DFT results

formula; system; functional; remark; result
Langmuir–Hinshelwood step cyclo[C(CH2CH3)(O)CHCHCHCHCH](a) + O(a) → cyclo[C(CH2CH3)(O)CHCCHCHCH](a) + OH(a) over Ru(0001); -; r2SCAN+rVV10//rev-vdW-DF2; not checked against measurements; ΔrE for separately adsorbed species 1.10 eV
clean (110) surface of molybdenum; reaction MoF6 → MoF4* + F* + F* (in which further bonds part too), 1.12 nm² cell; r2SCAN+rVV10; "not checked against measurements; other bonds change too"; energy of the adsorbed products relative to the separated reactants, with surface annealing -6.08 eV